NaHSe [P4/nmm, no. 129], lattice parameters set to NaHS values | r²SCAN+D3(BJ) | median photon energy of the optical transitions: 7.134 eV
SO2 [P42/mbc, no. 135] | GAM | median photon energy of the optical transitions: 8.342 eV
MgAg2GeSe4 [P1] | r²SCAN+rVV10 | median photon energy of the optical transitions: 4.432 eV
Pd3ZnO6 [Cmmm, no. 65] | r²SCAN | median photon energy of the optical transitions: 2.669 eV
monoclinic SrBiO3, biaxially strained by +3% in the (010) plane | PBEsol | median photon energy of the optical transitions: 2.729 eV | elastic strain energy: 14.59 meV per atom | average in-plane stress (tensile positive): 5.059 GPa
Sn3GeTe4 [P2/c], -1.5% uniaxial strain along [001] | r²SCAN | median photon energy of the optical transitions: 1.518 eV | elastic strain energy: 1.438 meV per atom | uniaxial stress σ (positive in tension): -0.896 GPa
InAl3As3P [Amm2, no. 38], sheared by +4.5% between the [100] and [001] axes | WC | median photon energy of the optical transitions: 4.107 eV
Tl2SnH5F [I4mm, no. 107] | PBEsol | median photon energy of the optical transitions: 4.901 eV